Simulation summary

DFT-HSE06 run on β-Ga2O3 in C2/m, Be on Ga's site next to Mg on Ga's site, charge -1, spin 1/2, on the Ga site with 4 O at a mean 1.84 Å and the Ga site with 6 O at a mean 2.00 Å, about C1 symmetry, nucleus: Be with 4 O at 1.63 to 1.73 Å, part of the defect, 1.73 Å from the atom with the most spin finished: ⁹Be hyperfine tensor principal value of least absolute size = 0.93 MHz, principal ⁹Be hyperfine coupling of middle magnitude = 4.51 MHz, principal ⁹Be hyperfine coupling largest in magnitude = 5.06 MHz
DFT-HSE06 run on 4H-SiC, Cl-Be pair (Cl_C–Be_Si), 4H polytype, charge 0, spin 1/2, on the hexagonal site of C and the quasi-cubic site of Si, about C1 symmetry, nucleus: Be with 3 C at 1.80 to 1.81 Å and 1 Cl at 2.23 Å, part of the defect, 3.89 Å from the atom with the most spin finished: ⁹Be hyperfine tensor principal value of least absolute size = 0.07 MHz, principal ⁹Be hyperfine coupling of middle magnitude = 0.11 MHz, principal ⁹Be hyperfine coupling largest in magnitude = -0.21 MHz